Formula  Symmetry  System  Method  Result
orthorhombic SrCuScTe3  Cmcm, orthorhombic  (011) face  band alignment (HSE06, as a correction to r2SCAN+rVV10)  HER driving force of conduction-band electrons at pH 7 from HSE06 -0.32 eV; HSE06 driving force for water oxidation at pH 7 -0.14 eV; minimum HSE06 band-edge margin of the lowest-energy surface for straddling the water redox potentials at neutral pH -0.32 eV
zincblende magnesium selenide  -  (110) face  band alignment (HSE06, as a correction to r2SCAN+rVV10)  HER driving force of conduction-band electrons at pH 7 from HSE06 0.81 eV; HSE06 driving force for water oxidation at pH 7 1.63 eV; minimum HSE06 band-edge margin of the lowest-energy surface for straddling the water redox potentials at neutral pH 0.81 eV
cubic K3BiO3  I-43m, cubic  (100) face  band alignment (HSE06, as a correction to r2SCAN+rVV10)  HER driving force of conduction-band electrons at pH 7 from HSE06 3.87 eV; HSE06 driving force for water oxidation at pH 7 -1.02 eV; minimum HSE06 band-edge margin of the lowest-energy surface for straddling the water redox potentials at neutral pH -1.02 eV
rutile stannic oxide  -  (110) face  band alignment (HSE06, as a correction to r2SCAN+rVV10)  HER driving force of conduction-band electrons at pH 7 from HSE06 -2.08 eV; HSE06 driving force for water oxidation at pH 7 3.98 eV; minimum HSE06 band-edge margin of the lowest-energy surface for straddling the water redox potentials at neutral pH -2.08 eV
stannite CuZn2GaSe4  I-42m  (110) surface  band alignment (HSE06, as a correction to r2SCAN+rVV10)  HER driving force of conduction-band electrons at pH 7 from HSE06 0.01 eV; HSE06 driving force for water oxidation at pH 7 0.61 eV; minimum HSE06 band-edge margin of the lowest-energy surface for straddling the water redox potentials at neutral pH 0.01 eV
cubic boron arsenide  -  (110) face  band alignment (HSE06, as a correction to r2SCAN+rVV10)  HER driving force of conduction-band electrons at pH 7 from HSE06 0.41 eV; HSE06 driving force for water oxidation at pH 7 0.18 eV; minimum HSE06 band-edge margin of the lowest-energy surface for straddling the water redox potentials at neutral pH 0.18 eV
MgS  F-43m  (110) surface  band alignment (HSE06, as a correction to r2SCAN+rVV10)  HER driving force of conduction-band electrons at pH 7 from HSE06 1.53 eV; HSE06 driving force for water oxidation at pH 7 1.97 eV; minimum HSE06 band-edge margin of the lowest-energy surface for straddling the water redox potentials at neutral pH 1.53 eV
rhombohedral SbSiTe3  R-3, rhombohedral  (0001) face, against: water  band alignment (HSE06, as a correction to r2SCAN+rVV10)  HER driving force of conduction-band electrons at pH 7 from HSE06 0.11 eV; HSE06 driving force for water oxidation at pH 7 -0.41 eV; lower of the HSE06 driving forces for hydrogen and oxygen evolution at pH 7 -0.41 eV